SrInClBr2 (P21/m) by MACE-MPA-0 (machine-learned potential) (remark: without LO-TO splitting) => ω_max(Γ) 175 cm^-1